At the r²SCAN+rVV10 level, trigonal CGe2PbSi2 in P3m1, No. 156 shows a V/N of 20.2 Å3/atom.
According to r²SCAN, triclinic BBaO3 in P1, No. 1 (at 1.5 GPa) has a static relative permittivity of 8.5.
At the GGA-PBEsol level, WAlO4 in C2/m (remark: without LO-TO splitting) shows a maximum zone-center phonon frequency (no LO-TO splitting) of 874 cm⁻¹.
At the r²SCAN+SOC level, Y3GeTe2 in C2/m shows a V/N of 28.2 Å3/atom.
At the r²SCAN level, rhombohedral BIn4Sb5 in R3m, No. 160 shows a lowest optical-branch frequency at the BZ center (negative for an imaginary mode) of 26.57 cm⁻¹.
According to PET-OMat-S (machine-learned potential), orthorhombic NbPd2 in Immm, No. 71 (-3% biaxial strain in the (100) plane) has a lowest optical-branch frequency at the BZ center (negative for an imaginary mode) of 139.3 cm⁻¹.
At the r²SCAN level, tetragonal GaHgInTe4 in I-4, No. 82 shows a lowest optical-branch frequency at the BZ center (negative for an imaginary mode) of 39.40 cm⁻¹.
According to HSE, hexagonal IrRhV in P63/mmc, No. 194 has a lowest optical-branch frequency at the BZ center (negative for an imaginary mode) of 121.4 cm⁻¹.
At the r²SCAN level, orthorhombic GeP3Pb2W6 in Cmm2, No. 35 shows an average nearest-neighbor distance around Pb (CN = 14) of 3.108 angstrom.
According to GFN1-xTB (tight binding), Al4P3As in P3m1 has a G_Hill of 34.82 GPa, an E_VRH of 89.44 GPa, an elastic stiffness constant C11 of 120.7 GPa, an elastic stiffness constant C12 of 50.79 GPa, an elastic stiffness constant C13 of 35.20 GPa and an elastic stiffness constant C33 of 137.9 GPa.
According to r²SCAN, tetragonal BeCu2I4 in I-42m, No. 121 has an enthalpy of formation of -0.53 eV per atom.
At the BEEF-vdW level, rhombohedral CdSeTe3Zn3 in R3m, No. 160 shows a hole eff. mass (directional harmonic avg.) of 0.170 m_e.